Calculated properties

the lanthanum cobalt boride LaCo2B2 (space group I4/mmm) (uniaxial [001] strain of -1.5%) was studied in PET-MAD-S 1.6 (machine-learned potential), where its mean atomic volume equals 13.0 Å3/atom.